DFT results

zinc monoxide (ZnO), pair made of F replacing O and N replacing O (F_O–N_O) by HSE06 → ε(+1/0) − E_v 0.95 eV, E_c − ε(+1/0) 1.58 eV